Calculated properties

With HSEsol, we obtain for a 2D slab of ordered SnS1.5Se0.5 (in the Mo2S3Se lattice) a calculated band gap of 0.00 eV. Calculations on CdSnO2 (P4mm) (at a pressure of 3 GPa) with PET-OMat-S+D3(BJ) (machine-learned potential) yield an average volume per atom of 15.5 A^3/atom. Calculations on AuSn3 (Pm-3m) with PBEsol+D3 yield an average volume per atom of 23.2 A^3/atom. Calculations on NaBaHfBiO6 (F-43m) (uniaxial strain ε = -2.25% along [110]) with CHGNet 0.3.0 (machine-learned potential) yield an average volume per atom of 14.8 A^3/atom. Calculations on PdO (palladous oxide) (Fm-3m) with DFT (PBE) (remark: doubtful: a missing or small moment may come from starting with too little spin, or none) yield an E_form of 0.05 eV/atom. When PdO (P42/mmc) is measured, the formation enthalpy is -27.6 kcal/mol (298 K). Calculations on SnSb2O6 (R3) (ordered, space group R3, 35% unlike pairs) with r2SCAN meta-GGA yield an average volume per atom of 16.0 A^3/atom. With GW (G0W0 from PBEsol), we obtain for ordered Sc0.5Ga0.5N (P-4m2) (uniaxial strain ε = +4.5% along [100]) a calculated lowest direct band-gap energy E_dir of 3.471 eV. With PET-OMAD-S (machine-learned potential), we obtain for BiPd (Cmc21) ((001) plane strained biaxially by +1%) a strain energy of 1.522 meV per atom and an average of the two in-plane principal stresses (tension taken as positive) of 1.173 GPa. Calculations on Au2BiScO4 (P-3m1) ((0001) plane strained biaxially by +0.75%) with r2SCAN meta-GGA yield a length of lattice vector a of 3.466 angstrom, a ρ of 9.169 g/cc, a mean nearest-neighbour (NN) spacing of 2.089 angstrom, a minimum distance from Sc to its nearest neighbors of 2.194 angstrom, a distance from Sc to its farthest first-shell neighbor of 2.194 angstrom and an ε⊥ (normal to the (0001) plane) of -0.561 %. With DFT (PBEsol), we obtain for Cd2CrGe2 (Imm2) (in the Hg2CrGe2 lattice) a mean density of states in a window of roughly ±0.2 eV centred on EF of 0.381 states/eV per atom, a spin polarization near EF of 22.60 % and a maximum atom-resolved spin moment of 3.329 Bohr magnetons. With revPBE, we obtain for In2PAs (F-43m) (remark: doubtful: it includes the strain energy of another functional's geometry) an E_form of -0.24 eV/atom. Calculations on ordered Ta0.25Nb0.75N (Pmm2) with DFT (PBE) (remark: doubtful) yield a static dielectric constant ε0 of 25.8.